First-principles data

Calculations on a neutral missing Zr atom (site 3 of 3) in AlRu₆Zr₅ in Immm (24-atom cell, μi = μi(pure element)) with r²SCAN yield a defect formation energy of 4.9 eV.
Calculations on substitutional Ir on the Ti site in CdI2-type TiTe₂ (sublattice concentration 1/9) with r²SCAN+rVV10 yield a density of states N(E) averaged over approximately EF ± 0.4 eV of 0.383 states/eV per atom.
With WC, we obtain for the (001) Fe₄Mo surface in I4/mmm (14.5-Å-thick slab) a density of states N(E) averaged over approximately EF ± 0.2 eV of 1.011 states/eV per atom, a near-EF spin polarization of -16.97 % and a largest local magnetic moment (spin contribution) of 3.160 μ_B.
With HISS, we obtain for the (110) YLiS₂ surface in I4₁/amd (9.5-Å-thick slab) a calculated VBM–CBM gap of 3.1 eV.
With PET-OMat-S (machine-learned potential), we obtain for TaMn2Cr3 in Amm2 a cell volume per atom of 12 A^3/atom.
With GGA-PBEsol, we obtain for Ga₂Au₂Sr in Cmme a density of states N(E) averaged over approximately EF ± 0.4 eV of 0.433 states/eV per atom.
Calculations on the (001) Ni₄CaSi₆ surface in I4̄2m (8.4-Å-thick slab) with r²SCAN yield a mean nearest-neighbour (NN) spacing of 2.309 Å, a height difference between the highest and lowest nuclei in the film of 7.758 Å and a shortest interatomic distance of 2.164 Å.
With HSE, we obtain for MgKSbCl₆ in P312 a formation energy of -1.5 eV/atom.